{"formula": "3C-silicon carbide", "case": "C self-interstitial (C_{i}), 3C polytype, charge 0, spin 1, about D2d symmetry, nucleus: C with 1 C at 1.37 Å and 2 Si at 1.78 Å, part of the defect and with the most spin, mean of 2 alike", "xc": "hybrid DFT (HSE06)", "isotropic HFCC for ¹³C [MHz]": 19.1, "axial component b of the carbon-13 hyperfine tensor (A∥ = a + 2b) [MHz]": 27.5, "Voronoi atomic spin population ρ [electrons]": 0.690, "integrated s spin density inside the atomic PAW sphere [electrons]": 0.018, "PAW-sphere p spin population of the atom [electrons]": 0.366}